DFT results

## SrMg<sub>6</sub>Ga<sub>2</sub> (P4/mmm), Cd<sub>Mg</sub> (site 1 of 3), site fraction 1/24
vdW-DF-cx results
remark: doubtful: it includes the strain energy of another functional's geometry
substitution energy: -0.4 eV

## Nb2Se3Te (P-6m2), Cl substituting for Te, 1 in 6
DFT (r2SCAN) results
remark: doubtful: it includes the strain energy of another functional's geometry
substitution energy: -1.7 eV